{"compound": "K₂Ti₄O₉", "space_group": "C2/m", "method": "r2SCAN+rVV10", "density [g/cm³]": 3.50, "energy above competing phases [meV/atom]": 1, "cohesive energy [eV/atom]": 6.31}